DFT results

Formula & Symmetry & Functional & Bulk modulus B [GPa] \\
\hline
Al5InAs6 & P-3m1 & PBE & 76 \\